Calculated properties

Within r2SCAN ΔSCF, a Ga atom (neighbours O at 1.84, 1.86, 1.87 and 1.89 Å; nearest metal Zn at 3.05 Å) in reduced-density amorphous InGaZnO4 (ρ = 5.53 g cm⁻³) (defect-free quenched configuration #6) (remark: not checked against measurements; a learned potential made the glass) is found to have a ΔEB(Ga 2p) with respect to the pristine-film Ga average of 0.21 eV.